Al$_3$Co$_4$Si [No. 123], P = 5 GPa by r2SCAN meta-GGA => average DOS within approximately ±0.2 eV of the Fermi level 0.296 states/eV per atom, DOS spin polarization near E$_F$ 57.69 %, largest single-site spin moment (m$_{max}$) 0.709 μ_B, m$_L$ (most magnetic element) 0.007 μ_B
Mo$_2$Ta$_2$Nb$_3$ [No. 166] by r2SCAN+SOC => average DOS within approximately ±0.2 eV of the Fermi level 0.947 states/eV per atom
PdNiAu6 [I4/mmm], +1% biaxial strain in the (001) plane by vdW-DF3-opt1 => average DOS within approximately ±0.2 eV of the Fermi level 0.452 states/eV per atom
Ti2WAl2 [C2/m], at 10 GPa by r2SCAN+SOC => average DOS within approximately ±0.2 eV of the Fermi level 0.630 states/eV per atom
cubic VPbO$_3$ [No. 221], constrained to the BaVO$_3$ lattice by SCAN => average DOS within approximately ±0.2 eV of the Fermi level 0.340 states/eV per atom, DOS spin polarization near E$_F$ 100 %, largest single-site spin moment (m$_{max}$) 1.066 μ_B
Cu$_2$Hg$_2$S$_3$Te [No. 8] by PBEsol+D3 => average DOS within approximately ±0.2 eV of the Fermi level 0.542 states/eV per atom
Sb$_4$GaAs$_5$ [No. 82], constrained to the In$_4$GaAs$_5$ lattice by r2SCAN meta-GGA => average DOS within approximately ±0.2 eV of the Fermi level 0.472 states/eV per atom
InCu$_3$Se$_6$ [No. 65] by HSE06 hybrid DFT => average DOS within approximately ±0.2 eV of the Fermi level 0.491 states/eV per atom
WP$_4$ [No. 15] by r2SCAN meta-GGA => average DOS within approximately ±0.2 eV of the Fermi level 0.086 states/eV per atom
MoZn [I4/mmm], -2% biaxial strain in the (100) plane by GGA-PBEsol => average DOS within approximately ±0.2 eV of the Fermi level 0.386 states/eV per atom, elastic strain energy 13.07 meV per atom, average in-plane stress (σ$_{xx}$ + σ$_{yy}$)/2 (tensile > 0) -7.406 GPa
Y4Sb3Se [Pmm2] by BEEF-vdW => average DOS within approximately ±0.2 eV of the Fermi level 0.361 states/eV per atom
Ni$_4$Pd$_3$Mn [No. 139] by optB88-vdW => average DOS within approximately ±0.2 eV of the Fermi level 1.268 states/eV per atom, DOS spin polarization near E$_F$ -33.99 %, largest single-site spin moment (m$_{max}$) 3.417 μ_B